First-principles data

compound & space group & case & functional & result \\
\hline
IrO2 & P42/mnm & P migration by the interstitial mechanism, at the highest saddle for diffusion in three dimensions, P next to 3 O & r2SCAN & Bader charge on P 2.99 e; volume of the P atom's Bader basin 4.6 Å³ \\
cubic GaP & - & point defect Ta_Ga, charge +2, atom: P with 1 Ta at 2.39 Å and 3 Ga at 2.44 Å, 2.4 Å from the defect & r2SCAN & ground-state q_Bader(P) -0.93 e; shift in the QTAIM atomic charge of P from its value in the defect-free crystal -0.13 e \\